Simulation summary

Task: estimate the hybrid DFT (HSE06) result for ordered LiIn0.5Ga0.5Te2 (I-42m).
Answer: formation enthalpy -0.75 eV atom⁻¹

Task: estimate the optPBE-vdW result for the barium yttrium copper selenide BaYCuSe3 (Cmcm) (remark: doubtful: it includes the strain energy of another functional's geometry).
Answer: formation enthalpy -1.67 eV atom⁻¹

Q: What does hybrid DFT (HSE06) give for BeZnSnPbAs4 (I-4)?
A: The formation enthalpy is -0.18 eV atom⁻¹.

Task: estimate the RPA@r²SCAN result for BaPtSO6 (P312).
Answer: formation enthalpy -1.39 eV atom⁻¹

Q: What does DFT-PBEsol give for the zinc indium titanium oxide ZnIn2TiO6 (R3)?
A: The formation enthalpy is -2.04 eV atom⁻¹.

Q: What does PET-OMat-S+D3(BJ) (machine-learned potential) give for the tin mercury zinc telluride SnHg2ZnTe4 (P3m1)?
A: The formation enthalpy is -0.12 eV atom⁻¹.

Task: estimate the DFT-PBEsol result for Re9C2N (P-62m).
Answer: formation enthalpy -0.11 eV atom⁻¹

Task: estimate the DFT (r2SCAN) result for the La-Ru compound LaRu (Pm-3m).
Answer: formation enthalpy -0.05 eV atom⁻¹

Q: What does BLYP give for the hafnium titanium silicide HfTiSi (P-62m)?
A: The formation enthalpy is -0.60 eV atom⁻¹.

Task: estimate the DFT (LDA) result for CuZnAlSe3 (Cm).
Answer: formation enthalpy -0.63 eV atom⁻¹

Q: What does DFT (LDA) give for the hafnium ruthenium iridium silicide HfRuIrSi2 (I-4m2)?
A: The formation enthalpy is -0.83 eV atom⁻¹.

Task: estimate the LAK result for HfTi2GeO8 (Imm2) (remark: doubtful: it includes the strain energy of another functional's geometry).
Answer: formation enthalpy -3.11 eV atom⁻¹

Task: estimate the mBEEF result for NaBiSeTe (R3m).
Answer: formation enthalpy -0.66 eV atom⁻¹

Q: What does PBEsol+SOC give for Ruddlesden-Popper Rb3Cd2Cl7 (remark: doubtful: it includes the strain energy of another functional's geometry)?
A: The formation enthalpy is -1.57 eV atom⁻¹.

Q: What does LAK give for SnGeTe3 (P-31m) (remark: doubtful: it includes the strain energy of another functional's geometry)?
A: The formation enthalpy is -0.07 eV atom⁻¹.

Task: estimate the DFT-PBEsol result for the sodium gallium iodide Na3GaI4 (I4/mmm).
Answer: formation enthalpy -1.17 eV atom⁻¹

Q: What does vdW-DF-cx give for the sodium niobium selenide NaNbSe3 (R-3)?
A: The formation enthalpy is -0.85 eV atom⁻¹.

Task: estimate the DFT-PBEsol result for ordered InP0.6As0.4 (Imm2).
Answer: formation enthalpy -0.20 eV atom⁻¹

Task: estimate the DFT (LDA) result for ZrTiW (Imma) (remark: doubtful: it includes the strain energy of another functional's geometry).
Answer: formation enthalpy -0.02 eV atom⁻¹

Task: estimate the rVV10 result for Sn2SSeTe2 (P3m1).
Answer: formation enthalpy -0.18 eV atom⁻¹

Task: estimate the hybrid DFT (HSE06) result for the Ba-Rh-Ga compound BaRh3Ga2 (P6/mmm) (remark: doubtful: it includes the strain energy of another functional's geometry).
Answer: formation enthalpy -0.79 eV atom⁻¹

Task: estimate the SCAN result for TaPt2SSe5 (P3m1) (remark: doubtful: it includes the strain energy of another functional's geometry).
Answer: formation enthalpy -0.60 eV atom⁻¹

Q: What does SevenNet-l3i5 (machine-learned potential) give for the lanthanum silver oxide LaAgO3 (Ama2)?
A: The formation enthalpy is -1.79 eV atom⁻¹.

Q: What does r²SCAN+rVV10 give for the Ag-Ga compound Ag8Ga (I4/mmm)?
A: The formation enthalpy is 0.00 eV atom⁻¹.

Q: What does hybrid DFT (HSE06) give for Pb2CrSbO6 (C2/m)?
A: The formation enthalpy is -1.46 eV atom⁻¹.

Q: What does hybrid DFT (HSE06) give for ScAgCuSn (F-43m)?
A: The formation enthalpy is -0.31 eV atom⁻¹.

Q: What does SOGGA give for the Ru-Co-Ga compound RuCo2Ga (Fm-3m)?
A: The formation enthalpy is -0.01 eV atom⁻¹.

Q: What does r²SCAN+D3(BJ) give for Mg2Nb2IBr7 (Cm)?
A: The formation enthalpy is -1.30 eV atom⁻¹.

Q: What does DFT-PBEsol give for the La-Rh-Zn compound La2Rh3Zn (R-3m)?
A: The formation enthalpy is -0.68 eV atom⁻¹.

Q: What does DFT (LDA) give for the Ta-Ni-Rh-Zn compound TaNiRhZn (I-4m2)?
A: The formation enthalpy is -0.41 eV atom⁻¹.

Q: What does optB88-vdW give for ordered MgS0.2Se0.8 (R3m)?
A: The formation enthalpy is -1.42 eV atom⁻¹.

Q: What does DFT-PBEsol give for the tungsten niobium carbide WNb2C3 (Cm)?
A: The formation enthalpy is -0.21 eV atom⁻¹.